First-principles data

RPBE predicts that diffusion of the pair of substitutional Cu and a vacancy on Si sites along the Σ11 (113)[1-10] symmetric tilt grain boundary in fluorite CoSi2 (remark: not checked against measurements) has a segregation energy referenced to the identical defect in bulk CoSi2 (negative values favor segregation) of -2.63 eV.

HSE predicts that the (V_C + S_C) complex in cubic diamond (carbon) (lowest-energy structure taken separately for each charge) has a lowest principal elastic dipole moment at charge 0 (positive sign: defect expands the lattice) of -29.8 eV, a P_2 (q = 0), elastic dipole tensor eigenvalue with P_1 ≤ P_2 ≤ P_3 (positive for expansion) of 19.1 eV and an elastic dipole tensor, max. principal value (q = 0, > 0 for expansion) of 19.1 eV.